Simulation summary

dmpd adsorbed on Ru(10-15), dmpd: 2,4-dimethylpentadienyl / rev-vdW-DF2 / minimum adsorbate–surface C–Ru distance: 2.15 Å / max. C-C bond length (adsorbate): 1.51 Å
cyclic CCCCHCHCH adsorbed on Al-terminated RuAl(100) / rev-vdW-DF2 / minimum adsorbate–surface C–Ru distance: 2.31 Å / minimum adsorbate–surface C–Al distance: 1.96 Å / max. C-C bond length (adsorbate): 1.43 Å / adsorbate C–H bond length: 1.09 Å
cyclo[CH(SiI3)CHCHCHCH] adsorbed on Ru/Si-terminated CsCl-type RuSi(110) / rev-vdW-DF2 / minimum adsorbate–surface C–Ru distance: 2.30 Å / adsorbate I–Si bond length: 2.46 Å / adsorbate Si–C bond length: 1.91 Å / max. C-C bond length (adsorbate): 1.51 Å